- NaBiTe2 (R3m), (11-20) surface, 5.2 Å film: r2SCAN (remark: doubtful: it includes the strain energy of another functional's geometry) surface energy 0.2 J/m²
- rhombohedral NbTaCN (R3m), neutral V_Nb defect, relative to the pure elements, supercell of 28 atoms: PBE formation energy 1.9 eV
- monoclinic NiFe3Sb7As (Pm): PBE density of states within about 0.4 eV of the Fermi level 0.463 states/eV per atom, spin polarisation near the Fermi level -22.92 %, largest spin moment on one atom 0.941 μB, energy of mixing from Fe3NiSb8 and Fe3NiAs8 in the P2/m structure 17.49 meV/atom
- tetragonal Pd2ScNa (P4/mmm): PET-OMAD-S (machine-learned potential) volume 18 Å³ per atom
- monoclinic GaLiCl4 (C2/m), free-standing 2D crystal, thickness of 3 layers: PBE+D3(BJ) mean distance to the nearest neighbour 2.382 Å, height between the outermost atoms 14.45 Å, mean spacing of the layers 5.827 Å
- monoclinic BaNCSCl (P2_1/m), neutral V_S defect, supercell size: 30 atoms: HSE06 calculated widest gap near the Fermi level 5.308 eV, calculated gap between filled and empty levels 5.308 eV
- triclinic BPSO3 (P1): MACE-MPA-0 (machine-learned potential) shear modulus (Hill average) 50.53 GPa, Young's modulus (Hill average) 112.9 GPa, highest zone-centre vibration of the computed cell 1022 cm⁻¹, energy of mixing from BPO4 and BPS4 in the I-4 structure 102.5 meV/atom, Poisson's ratio (Hill average) 0.117, longitudinal speed of sound in a polycrystal 6.781 km/s
- cubic TmMg3 (111) (Pm-3m), 5.4 Å slab: MACE-MPA-0 (machine-learned potential) surface energy 0.7 J/m²
- monoclinic MoW (100) (C2/m), 8.9 Å slab: MACE-MPA-0 (machine-learned potential) surface energy 3.0 J/m²
- HfIr3 (Pm-3m): r2SCAN density of states within about 0.2 eV of the Fermi level 0.620 states/eV per atom, mean Fermi velocity 5.269 10⁵ m/s
- NbW3S8 (Pmm2), P substituting for S (site 3 of 4), 1 in 16: SCAN (remark: doubtful) density of states within about 0.4 eV of the Fermi level 0.318 states/eV per atom
- Si3GeN4O2 (P1): HSE06@PBE calculated band gap 5.8 eV
- monoclinic SnGe2Si9 (Cm): PBEsol (remark: doubtful) static dielectric constant 15
- In2Te2S (Cm): PBE lattice constant a 14.33 Å, lattice constant b 4.262 Å, lattice constant c 6.187 Å
- La3Y3Nb2O14 (Pm): r2SCAN (remark: doubtful) mean electron effective mass 1.51 electron masses
- trigonal Al3PAsSb (P3m1), neutral V_Al defect (next to 1 As and 3 Sb), supercell size: 24 atoms: r2SCAN (remark: doubtful) calculated widest gap near the Fermi level 0.270 eV